DFT results

Crystal & Symmetry & Case & Functional & Remark & ΔE$_{sub}$ [eV] \\
\hline
trigonal Ga$_{2}$AsSb & P3m1 & Ge$_{Ga}$ (next to 4 Sb), 1 in 16 & SG4 & doubtful & 0.78 \\